First-principles data

MoPt5Cu4 (P4/mmm, No. 123) by PET-OMAD-S (machine-learned potential) → formation energy -0.19 eV/atom
TiSi3C4 (Amm2, No. 38), vanadium incorporated on the Ti sublattice, on 1 of 6 sublattice sites by r²SCAN+D3(BJ)-ATM → total spin moment per cell 1 μB, largest atomic spin magnetic moment 0.758 μB